First-principles data

Mg2Sc2Zr (I4/mmm), (001) surface, 11.0 Å film
functional: v2-sregTM
work function: 3.14 eV

Mg₈Pt₂Bi₃(110) surface (#65), slab thickness = 15.3 Å
functional: LDA
work function: 3.63 eV

HfGe₂BiO₈, (100)-oriented slab, thickness ~10 Å, Se replacing the outermost O atoms
functional: mBEEF
work function: 6.14 eV

ScMnGe(001) surface (#129), slab thickness = 13.4 Å
functional: r2SCAN
work function: 3.11 eV

NiCu₅(112̄0) surface (#164), slab thickness = 5.0 Å
functional: r2SCAN
work function: 4.39 eV

YZrAs, (100)-oriented slab, around 8 Å in thickness, indices relative to the ordered structure's axes, outermost Y exchanged for Er
functional: PBEsol
work function: 3.48 eV

PtVMoSe₆, free-standing 2D crystal
functional: MS-PBEl
work function: 5.34 eV

Zr₃S(110) surface (#82), slab thickness = 15.2 Å
functional: HSE06
work function: 3.13 eV

CoNi₂Se₄(001) surface (#12), slab thickness = 15.9 Å
functional: PBEsol
work function: 5.20 eV

CrWN₂(112̄0) surface (#160), slab thickness = 8.5 Å
functional: BEEF-vdW
remark: not the ground state
work function: 4.69 eV

Ti₂IrGe₂(100) surface (#12), slab thickness = 8.7 Å
functional: r²SCAN+SOC
work function: 4.38 eV

MnCo₂(010) surface (#63), slab thickness = 6.3 Å
functional: mBEEF
remark: doubtful
work function: 4.65 eV

Zr₂Ni₂In(110) surface (#65), slab thickness = 3.8 Å
functional: HSE06
work function: 3.55 eV

TlCuF3 (I4/mcm), (100) surface, 8.9 Å film
functional: LDA
work function: 6.65 eV

ZrNb₃Al₂C₂(112̄0) surface (#156), slab thickness = 7.8 Å
functional: r²SCAN+rVV10
work function: 3.37 eV

CaMgYZn (F-43m), (110) surface, 10.4 Å film
functional: HSE06
work function: 3.45 eV

MoCr(001) surface (#227), slab thickness = 12.0 Å
functional: WC
remark: doubtful
work function: 3.46 eV

V3W3Cr2 (Immm), (010) surface, 6.4 Å film
functional: GAM
work function: 4.65 eV

Hf₂RuRh(110) surface (#225), slab thickness = 9.1 Å
functional: r²SCAN+rVV10+SOC
work function: 4.43 eV

TiTe₅ (#63), free-standing 2D crystal, thickness 1 layer
functional: r²SCAN+D3(BJ)
work function: 4.44 eV

Zr₂CoSi₂(010) surface (#12), slab thickness = 7.7 Å
functional: r²SCAN+rVV10
work function: 4.27 eV

FrCuAs(010) surface (#12), slab thickness = 8.3 Å
functional: r2SCAN
work function: 3.81 eV

AuCu₃Sn₂Bi₂(112̄0) surface (#156), slab thickness = 10.7 Å
functional: HSE06
work function: 4.34 eV

FeIrCo₄(110) surface (#47), slab thickness = 4.1 Å
functional: PBEsol
remark: not the ground state
work function: 5.21 eV

YAlSi₂(101̄1) surface (#164), slab thickness = 16.9 Å
functional: r2SCAN
work function: 4.29 eV

CrMoAs₂(010) surface (#26), slab thickness = 12.5 Å
functional: HSE06
work function: 3.16 eV

Nb₅VW₄(101) surface (#123), slab thickness = 12.5 Å
functional: rev-vdW-DF2
work function: 4.01 eV

SrLaTeSe (R3m), (11-20) surface, 11.0 Å film
functional: HSE06
work function: 2.24 eV

MgTaRu₂(110) surface (#225), slab thickness = 6.6 Å
functional: r2SCAN
work function: 4.47 eV

Sc₂MnGe₂(100) surface (#127), slab thickness = 6.5 Å
functional: PBEsol
remark: not the ground state
work function: 3.56 eV

L12 CrPt₃(311) surface (#221), slab thickness = 5.8 Å
functional: PBEsol
work function: 5.06 eV

Pd8Au (I4/mmm), (100) surface, 12.4 Å film
functional: PBEsol
work function: 4.93 eV